r²SCAN+rVV10 predicts that Rb3CePu2Te6 (rubidium cerium plutonium telluride) (No. 12) has an energy above the hull (EAH) of 0.0 meV atom⁻¹, a cohesion energy of 3.97 eV atom⁻¹ and a crystal density of 5.86 g cm⁻³.
r2SCAN predicts that Pd8PtGe2 (C2/m) has a shortest Pd–Ge distance of 2.43 Å and a shortest Pd–Pt distance of 2.65 Å.